{"compound": "gaseous PHBr2", "system": "name: dibromophosphine", "method": "binary-encounter-Bethe (BEB) theory on Hartree-Fock orbitals with an ωB97M-V threshold", "remark": "not checked against measurements", "total electron-impact ionization cross section at 10 eV [Å²]": 0.0270, "total electron-impact ionization cross section at 12 eV [Å²]": 0.531, "total electron-impact ionization cross section at 15 eV [Å²]": 2.29, "total electron-impact ionization cross section at 20 eV [Å²]": 5.33, "total electron-impact ionization cross section at 30 eV [Å²]": 8.92, "total electron-impact ionization cross section at 50 eV [Å²]": 11.4}
{"compound": "gaseous GaH2(SMe)", "system": "name: dihydrido(methanethiolato)gallium", "method": "binary-encounter-Bethe (BEB) theory on Hartree-Fock orbitals with an ωB97M-V threshold", "remark": "not checked against measurements", "total electron-impact ionization cross section at 10 eV [Å²]": 0.149, "total electron-impact ionization cross section at 12 eV [Å²]": 0.756, "total electron-impact ionization cross section at 15 eV [Å²]": 2.13, "total electron-impact ionization cross section at 20 eV [Å²]": 4.57, "total electron-impact ionization cross section at 30 eV [Å²]": 7.76, "total electron-impact ionization cross section at 50 eV [Å²]": 10.1}
{"compound": "gaseous In(hfac)", "system": "name: (hexafluoroacetylacetonato)indium", "method": "binary-encounter-Bethe (BEB) theory on Hartree-Fock orbitals with an ωB97M-V threshold", "remark": "not checked against measurements", "total electron-impact ionization cross section at 10 eV [Å²]": 0.0667, "total electron-impact ionization cross section at 12 eV [Å²]": 0.598, "total electron-impact ionization cross section at 15 eV [Å²]": 1.51, "total electron-impact ionization cross section at 20 eV [Å²]": 3.51, "total electron-impact ionization cross section at 30 eV [Å²]": 8.66, "total electron-impact ionization cross section at 50 eV [Å²]": 14.9}
{"compound": "gaseous SiMe3I", "system": "name: iodotrimethylsilane", "method": "binary-encounter-Bethe (BEB) theory on Hartree-Fock orbitals with an ωB97M-V threshold", "remark": "not checked against measurements", "total electron-impact ionization cross section at 10 eV [Å²]": 0.447, "total electron-impact ionization cross section at 12 eV [Å²]": 1.53, "total electron-impact ionization cross section at 15 eV [Å²]": 3.63, "total electron-impact ionization cross section at 20 eV [Å²]": 7.79, "total electron-impact ionization cross section at 30 eV [Å²]": 13.2, "total electron-impact ionization cross section at 50 eV [Å²]": 16.9}
{"compound": "gaseous MoMeF4", "system": "name: tetrafluoro(methyl)molybdenum", "method": "binary-encounter-Bethe (BEB) theory on Hartree-Fock orbitals with an ωB97M-V threshold", "remark": "not checked against measurements; Hartree-Fock's electronic state may differ from DFT's", "total electron-impact ionization cross section at 10 eV [Å²]": 0.00852, "total electron-impact ionization cross section at 12 eV [Å²]": 0.0866, "total electron-impact ionization cross section at 15 eV [Å²]": 0.265, "total electron-impact ionization cross section at 20 eV [Å²]": 1.25, "total electron-impact ionization cross section at 30 eV [Å²]": 4.33, "total electron-impact ionization cross section at 50 eV [Å²]": 7.67}
{"compound": "gaseous GaCl2(PH3)", "system": "name: dichloro(phosphine)gallium", "method": "binary-encounter-Bethe (BEB) theory on Hartree-Fock orbitals with an ωB97M-V threshold", "remark": "not checked against measurements", "total electron-impact ionization cross section at 10 eV [Å²]": 0.283, "total electron-impact ionization cross section at 12 eV [Å²]": 0.647, "total electron-impact ionization cross section at 15 eV [Å²]": 2.47, "total electron-impact ionization cross section at 20 eV [Å²]": 5.83, "total electron-impact ionization cross section at 30 eV [Å²]": 10.1, "total electron-impact ionization cross section at 50 eV [Å²]": 13.4}
{"compound": "gaseous AuMe(CO)", "system": "name: carbonyl(methyl)gold", "method": "binary-encounter-Bethe (BEB) theory on Hartree-Fock orbitals with an ωB97M-V threshold", "remark": "not checked against measurements; Hartree-Fock's electronic state may differ from DFT's", "total electron-impact ionization cross section at 10 eV [Å²]": 0.0887, "total electron-impact ionization cross section at 12 eV [Å²]": 0.415, "total electron-impact ionization cross section at 15 eV [Å²]": 1.43, "total electron-impact ionization cross section at 20 eV [Å²]": 3.65, "total electron-impact ionization cross section at 30 eV [Å²]": 7.12, "total electron-impact ionization cross section at 50 eV [Å²]": 10.2}
{"compound": "gaseous Pd(CO)4", "system": "name: tetracarbonylpalladium", "method": "binary-encounter-Bethe (BEB) theory on Hartree-Fock orbitals with an ωB97M-V threshold", "remark": "not checked against measurements; Hartree-Fock's electronic state may differ from DFT's", "total electron-impact ionization cross section at 10 eV [Å²]": 0.348, "total electron-impact ionization cross section at 12 eV [Å²]": 0.980, "total electron-impact ionization cross section at 15 eV [Å²]": 2.05, "total electron-impact ionization cross section at 20 eV [Å²]": 4.17, "total electron-impact ionization cross section at 30 eV [Å²]": 8.98, "total electron-impact ionization cross section at 50 eV [Å²]": 13.7}
{"compound": "gaseous BHF", "system": "name: fluorohydridoboron", "method": "binary-encounter-Bethe (BEB) theory on Hartree-Fock orbitals with an ωB97M-V threshold", "remark": "not checked against measurements", "total electron-impact ionization cross section at 10 eV [Å²]": 0.0791, "total electron-impact ionization cross section at 12 eV [Å²]": 0.253, "total electron-impact ionization cross section at 15 eV [Å²]": 0.477, "total electron-impact ionization cross section at 20 eV [Å²]": 0.929, "total electron-impact ionization cross section at 30 eV [Å²]": 1.92, "total electron-impact ionization cross section at 50 eV [Å²]": 2.83}
{"compound": "gaseous SiMe3Et", "system": "name: ethyltrimethylsilane", "method": "binary-encounter-Bethe (BEB) theory on Hartree-Fock orbitals with an ωB97M-V threshold", "remark": "not checked against measurements", "total electron-impact ionization cross section at 10 eV [Å²]": 0.0100, "total electron-impact ionization cross section at 12 eV [Å²]": 0.390, "total electron-impact ionization cross section at 15 eV [Å²]": 1.73, "total electron-impact ionization cross section at 20 eV [Å²]": 5.90, "total electron-impact ionization cross section at 30 eV [Å²]": 11.8, "total electron-impact ionization cross section at 50 eV [Å²]": 16.7}
{"compound": "gaseous TiCpCl3", "system": "name: trichloro(cyclopentadienyl)titanium", "method": "binary-encounter-Bethe (BEB) theory on Hartree-Fock orbitals with an ωB97M-V threshold", "remark": "not checked against measurements; Hartree-Fock's electronic state may differ from DFT's", "total electron-impact ionization cross section at 10 eV [Å²]": 0.0631, "total electron-impact ionization cross section at 12 eV [Å²]": 0.653, "total electron-impact ionization cross section at 15 eV [Å²]": 2.85, "total electron-impact ionization cross section at 20 eV [Å²]": 7.78, "total electron-impact ionization cross section at 30 eV [Å²]": 14.8, "total electron-impact ionization cross section at 50 eV [Å²]": 20.7}
{"compound": "gaseous InCl(NMe3)", "system": "name: chloro(trimethylamine)indium", "method": "binary-encounter-Bethe (BEB) theory on Hartree-Fock orbitals with an ωB97M-V threshold", "remark": "not checked against measurements", "total electron-impact ionization cross section at 10 eV [Å²]": 0.515, "total electron-impact ionization cross section at 12 eV [Å²]": 1.37, "total electron-impact ionization cross section at 15 eV [Å²]": 3.23, "total electron-impact ionization cross section at 20 eV [Å²]": 6.94, "total electron-impact ionization cross section at 30 eV [Å²]": 12.2, "total electron-impact ionization cross section at 50 eV [Å²]": 16.8}
{"compound": "gaseous MoHCl3", "system": "name: trichlorohydridomolybdenum", "method": "binary-encounter-Bethe (BEB) theory on Hartree-Fock orbitals with an ωB97M-V threshold", "remark": "not checked against measurements; Hartree-Fock's electronic state may differ from DFT's", "total electron-impact ionization cross section at 10 eV [Å²]": 0.105, "total electron-impact ionization cross section at 12 eV [Å²]": 0.381, "total electron-impact ionization cross section at 15 eV [Å²]": 1.43, "total electron-impact ionization cross section at 20 eV [Å²]": 4.89, "total electron-impact ionization cross section at 30 eV [Å²]": 9.33, "total electron-impact ionization cross section at 50 eV [Å²]": 12.9}
{"compound": "gaseous AlMe2(NMe2)", "system": "name: (dimethylamido)dimethylaluminium", "method": "binary-encounter-Bethe (BEB) theory on Hartree-Fock orbitals with an ωB97M-V threshold", "remark": "not checked against measurements", "total electron-impact ionization cross section at 10 eV [Å²]": 0.360, "total electron-impact ionization cross section at 12 eV [Å²]": 0.907, "total electron-impact ionization cross section at 15 eV [Å²]": 2.34, "total electron-impact ionization cross section at 20 eV [Å²]": 6.22, "total electron-impact ionization cross section at 30 eV [Å²]": 11.7, "total electron-impact ionization cross section at 50 eV [Å²]": 16.1}
{"compound": "gaseous SnCl2(SMe2)", "system": "name: dichloro(dimethyl sulfide)tin", "method": "binary-encounter-Bethe (BEB) theory on Hartree-Fock orbitals with an ωB97M-V threshold", "remark": "not checked against measurements", "total electron-impact ionization cross section at 10 eV [Å²]": 0.285, "total electron-impact ionization cross section at 12 eV [Å²]": 0.999, "total electron-impact ionization cross section at 15 eV [Å²]": 3.53, "total electron-impact ionization cross section at 20 eV [Å²]": 8.10, "total electron-impact ionization cross section at 30 eV [Å²]": 14.2, "total electron-impact ionization cross section at 50 eV [Å²]": 18.8}
{"compound": "gaseous SiFClI2", "system": "name: chlorofluorodiiodosilane", "method": "binary-encounter-Bethe (BEB) theory on Hartree-Fock orbitals with an ωB97M-V threshold", "remark": "not checked against measurements", "total electron-impact ionization cross section at 10 eV [Å²]": 0.0248, "total electron-impact ionization cross section at 12 eV [Å²]": 0.864, "total electron-impact ionization cross section at 15 eV [Å²]": 3.22, "total electron-impact ionization cross section at 20 eV [Å²]": 7.07, "total electron-impact ionization cross section at 30 eV [Å²]": 11.9, "total electron-impact ionization cross section at 50 eV [Å²]": 15.3}
{"compound": "gaseous InMe3(NCMe)", "system": "name: (acetonitrile)trimethylindium", "method": "binary-encounter-Bethe (BEB) theory on Hartree-Fock orbitals with an ωB97M-V threshold", "remark": "not checked against measurements", "total electron-impact ionization cross section at 10 eV [Å²]": 0.759, "total electron-impact ionization cross section at 12 eV [Å²]": 1.58, "total electron-impact ionization cross section at 15 eV [Å²]": 3.49, "total electron-impact ionization cross section at 20 eV [Å²]": 7.72, "total electron-impact ionization cross section at 30 eV [Å²]": 13.8, "total electron-impact ionization cross section at 50 eV [Å²]": 19.0}
{"compound": "gaseous CuH(dmap)", "system": "name: (1-dimethylamino-2-propoxo)hydridocopper", "method": "binary-encounter-Bethe (BEB) theory on Hartree-Fock orbitals with an ωB97M-V threshold", "remark": "not checked against measurements; Hartree-Fock's electronic state may differ from DFT's", "total electron-impact ionization cross section at 10 eV [Å²]": 0.150, "total electron-impact ionization cross section at 12 eV [Å²]": 0.598, "total electron-impact ionization cross section at 15 eV [Å²]": 1.92, "total electron-impact ionization cross section at 20 eV [Å²]": 5.45, "total electron-impact ionization cross section at 30 eV [Å²]": 11.2, "total electron-impact ionization cross section at 50 eV [Å²]": 16.6}
{"compound": "gaseous In(OMe)2", "system": "name: dimethoxoindium", "method": "binary-encounter-Bethe (BEB) theory on Hartree-Fock orbitals with an ωB97M-V threshold", "remark": "not checked against measurements", "total electron-impact ionization cross section at 10 eV [Å²]": 0.178, "total electron-impact ionization cross section at 12 eV [Å²]": 0.530, "total electron-impact ionization cross section at 15 eV [Å²]": 1.62, "total electron-impact ionization cross section at 20 eV [Å²]": 3.99, "total electron-impact ionization cross section at 30 eV [Å²]": 7.70, "total electron-impact ionization cross section at 50 eV [Å²]": 11.3}
{"compound": "gaseous PH(OMe)", "system": "name: hydrido(methoxo)phosphorus", "method": "binary-encounter-Bethe (BEB) theory on Hartree-Fock orbitals with an ωB97M-V threshold", "remark": "not checked against measurements", "total electron-impact ionization cross section at 10 eV [Å²]": 0.256, "total electron-impact ionization cross section at 12 eV [Å²]": 0.622, "total electron-impact ionization cross section at 15 eV [Å²]": 1.41, "total electron-impact ionization cross section at 20 eV [Å²]": 2.98, "total electron-impact ionization cross section at 30 eV [Å²]": 5.49, "total electron-impact ionization cross section at 50 eV [Å²]": 7.55}
{"compound": "gaseous OsO", "system": "name: osmium monoxide", "method": "binary-encounter-Bethe (BEB) theory on Hartree-Fock orbitals with an ωB97M-V threshold", "remark": "not checked against measurements; its ionization threshold is unsure; Hartree-Fock's electronic state may differ from DFT's; a ground state's spin is unsure; spin-contaminated; lacks the spin-orbit correction", "total electron-impact ionization cross section at 10 eV [Å²]": 0.171, "total electron-impact ionization cross section at 12 eV [Å²]": 0.640, "total electron-impact ionization cross section at 15 eV [Å²]": 1.53, "total electron-impact ionization cross section at 20 eV [Å²]": 3.06, "total electron-impact ionization cross section at 30 eV [Å²]": 5.05, "total electron-impact ionization cross section at 50 eV [Å²]": 6.57}
{"compound": "gaseous AuBr", "system": "name: gold monobromide", "method": "binary-encounter-Bethe (BEB) theory on Hartree-Fock orbitals with an ωB97M-V threshold", "remark": "not checked against measurements; its ionization threshold is unsure; Hartree-Fock's electronic state may differ from DFT's", "total electron-impact ionization cross section at 10 eV [Å²]": 0.110, "total electron-impact ionization cross section at 12 eV [Å²]": 0.974, "total electron-impact ionization cross section at 15 eV [Å²]": 2.43, "total electron-impact ionization cross section at 20 eV [Å²]": 4.93, "total electron-impact ionization cross section at 30 eV [Å²]": 7.87, "total electron-impact ionization cross section at 50 eV [Å²]": 9.98}
{"compound": "gaseous LaEtCl2", "system": "name: dichloro(ethyl)lanthanum", "method": "binary-encounter-Bethe (BEB) theory on Hartree-Fock orbitals with an ωB97M-V threshold", "remark": "not checked against measurements; Hartree-Fock's electronic state may differ from DFT's", "total electron-impact ionization cross section at 10 eV [Å²]": 0.278, "total electron-impact ionization cross section at 12 eV [Å²]": 0.786, "total electron-impact ionization cross section at 15 eV [Å²]": 3.19, "total electron-impact ionization cross section at 20 eV [Å²]": 7.20, "total electron-impact ionization cross section at 30 eV [Å²]": 12.3, "total electron-impact ionization cross section at 50 eV [Å²]": 16.4}
{"compound": "gaseous Bi(OtBu)3", "system": "name: tris(tert-butoxo)bismuth", "method": "binary-encounter-Bethe (BEB) theory on Hartree-Fock orbitals with an ωB97M-V threshold", "remark": "not checked against measurements", "total electron-impact ionization cross section at 10 eV [Å²]": 0.168, "total electron-impact ionization cross section at 12 eV [Å²]": 0.684, "total electron-impact ionization cross section at 15 eV [Å²]": 3.34, "total electron-impact ionization cross section at 20 eV [Å²]": 11.7, "total electron-impact ionization cross section at 30 eV [Å²]": 24.7, "total electron-impact ionization cross section at 50 eV [Å²]": 36.3}